DFT results

| Compound | Case | Functional | Remark | Transition-state destabilization relative to the clean surface, both energies referenced to the gas (positive = less stable) [eV] |
|---|---|---|---|---|
| CH₃CH₂I* dissociation to CH₂CH₂I* + H* on CH₃/Ru(0001) with 5.9 CH₃ species/nm² | in-plane cell area 1.02 nm² | rev-vdW-DF2 | this method missed its lab check on clean surfaces' barriers; the saddle is mainly another motion than the bond's breaking; the clean surface's value is doubtful; further bonds break past the saddle; the top lies below the separated reactants or products | 0.50 |
| NH₃* dissociation to NH₂* + H* on C₆H₆/Mo(110) with 1.1 C₆H₆ species/nm² | in-plane cell area 1.75 nm² | r²SCAN+rVV10//rev-vdW-DF2 | the same calculation in rev-vdW-DF2 missed its lab check on clean surfaces' barriers; the clean surface's cell may differ in width | 0.12 |